DFT results

When NbSnS₄ [No. 12] is calculated with vdW-DF, the computed band gap is 0.00 eV.
We ran LDA on Pb3CdSSe3 [Imm2] (+0.5% biaxial strain in the (001) plane) and found that its computed band gap is 0.74 eV.
When MgTiSe₃ [No. 148] (with the lattice vectors of MgSiSe₃) is calculated with GLLB-SC, the computed band gap is 0.93 eV.
We ran HSE06 on Zn₄TeSe₃ [No. 8] and found that its computed band gap is 2.01 eV.